{"formula": "rhombohedral Al₄C₃", "case": "(112̄0)-oriented surface, 6.7 Å film", "xc": "r²SCAN", "EA [eV]": 3.17}
{"formula": "InGaAlP3", "sg": "Imm2", "case": "(010) surface, 4.0 Å film", "xc": "r²SCAN", "EA [eV]": 3.75}